Formula, Space group, System, Theory, Remark, Result
C14 TiCr2, P63/mmc, "Si substituting for Cr (6-fold site), 1 in 24", DFT-r2SCAN, -, substitutional energy -1.9 eV
rhombohedral Al3Ga3InAs7, "R3m, No. 160", "neutral Al_As defect (site 3 of 7), 42-atom supercell", DFT (LDA), "doubtful: the moment doesn't fit the electron count, so bands are partly filled on this k-mesh", net spin magnetic moment per cell 0.999 μB; largest local magnetic moment (spin contribution) 0.258 μB
tetragonal PdMgSrSi2, "I-4m2, No. 119", "neutral Pd_Mg defect, 25-atom supercell", DFT-r2SCAN, -, average outward relaxation of the first-neighbor shell around the defect -0.171 Å; maximum host-atom displacement Δr_max 0.178 Å
Au8Ag3Ga2, Cmmm, -, DFT-PBEsol, -, enthalpy of formation 0.0 eV/atom
tetragonal AlGa3Ca, "I4mm, No. 107", "(100) facet, t_film = 10.8 Å", DFT-r2SCAN, -, γ_surf 0.7 J/m²
orthorhombic Cd2GeAs4, "Pnma, No. 62", "Ta_Cd defect, 1 out of 8", DFT-r2SCAN, doubtful, substitutional energy 1.7 eV
tetragonal ordered Sn0.25Ge0.75, "I-42d, No. 122", "(110) facet, H-capped slab of thickness 6.3 Å", DFT-HSE06, -, ionization potential (IP) 4.9 eV
hexagonal hafnium monoxide, "P-62m, No. 189", -, r2SCAN+rVV10, -, volume 12 A^3/atom
orthorhombic Ga8Cu3Pd2, "Cmmm, No. 65", "(010) facet, t_film = 12.3 Å", r2SCAN+SOC, doubtful: it includes the strain energy of another functional's geometry, γ_surf 1.2 J/m²
Fe2CoNi, R3m, -, r2SCAN+rVV10, -, electronic density of states near the Fermi level (within about 0.2 eV) 0.828 states/eV per atom; average electron speed at the Fermi level 3.137 10⁵ m/s; spin polarization P close to the Fermi level -68.06 %; largest local magnetic moment (spin contribution) 2.869 μB
orthorhombic CuNi5Ge2, "Pbam, No. 55", "Bi_Ge defect, 1 out of 8", MACE-MPA-0 (machine-learned potential), -, substitutional energy 1.8 eV
tetragonal Y8Si5As, "I-4, No. 82", "neutral V_Si defect (site 2 of 2), 28-atom supercell", HSE03, -, electronic density of states near the Fermi level (within about 0.4 eV) 0.655 states/eV per atom
layered lithium niobite, -, "Si_O defect, 1 out of 16", DFT-r2SCAN, -, unit cell dimension a 2.941 Å; cell length c 11.48 Å; average distance from the impurity site to the 6 nearest atoms 2.568 Å; relative variation of the volume per atom 13.18 %
tetragonal Al4AuPd, "P4/mmm, No. 123", "(101) facet, t_film = 3.4 Å", DFT-HSE06, doubtful, electronic density of states near the Fermi level (within about 0.2 eV) 0.329 states/eV per atom
tetragonal Cu2Ni12PtAl, "I4/mmm, No. 139", -, HISS, doubtful: it includes the strain energy of another functional's geometry, formation energy referenced to the P4/mmm phases of PtNi6Cu and AlNi6Cu -28.47 meV/atom
Zr2Ti3Ni2, C2/m, "(010) surface, 9.7 Å film", DFT-PBEsol, -, electron work function 3.8 eV